According to r2SCAN+U+rVV10, Ca4Ni3O8(O2)2 [P-1, triclinic] has a K0 of 103 GPa.

According to r2SCAN+D4, CuI [P-3m1] has a ΔHf of -0.17 eV atom⁻¹. Measurements on CuI (F-43m) find a formation enthalpy of -67.8 kJ/mol (298.15 K).